crystal  symmetry  functional  calculated least direct gap [eV]
Al2K24Si2Sb6P6Te  P-3  HSE06 hybrid DFT  0.87